Calculated properties

formula & case & theory & remark & C_Q(⁷¹Ga) [MHz] \\
\hline
amorphous In-Ga-Zn-O (In:Ga:Zn = 1:3:2) & Ga atom (bonded to 4 O at 1.83 to 1.91 Å), undefected host, quenched structure no. 4 & LAK on r2SCAN geometries & such values missed their lab check; a learned potential made the glass & -9.3 \\